Calculated properties

r²SCAN run on alpha-SrSiO3 (C2/c), (100) surface finished: γ_surf = 0.9 J m⁻²
r²SCAN+rVV10 run on Rb3BP2(110) slab (C2/c) finished: γ_surf = 0.3 J m⁻²
r²SCAN run on Sc3ZrN3 (I-43m), Br interstitial defect (remark: with one N atom pushed out of its site) finished: excess volume of the cell with one added Br atom over the pristine cell = 15.6 Å^3
r²SCAN run on Li4PdSn(021) slab (Cmcm) finished: γ_surf = 0.6 J m⁻²
r²SCAN+rVV10 run on V2P4S13 (P-1) finished: interlayer sliding barrier = 2.69 meV/Å^2, energy barrier for interlayer sliding at the more resistant gap if two exist = 2.69 meV/Å^2
r²SCAN+U run on Ba7Ca2Mn3V2O20 (R-3m), element: O, face: (0 1 5) finished: surface oxygen vacancy formation energy = 2.55 eV
r²SCAN run on MgZr2Ga2 (P4/mbm) finished: net magnetic moment μ = 0.0 μB/atom
r²SCAN run on La2ScGaO6 (P21/c), neutral O vacancy, O-rich finished: ΔE_f = 6.1 eV